DFT results

Within HSE06, Na substituting for Zr in ZrTiSn (P4/nmm) (1 in 8) is found to have an electronic DOS in a window of about ±0.4 eV centered on the Fermi energy of 0.664 states/eV per atom.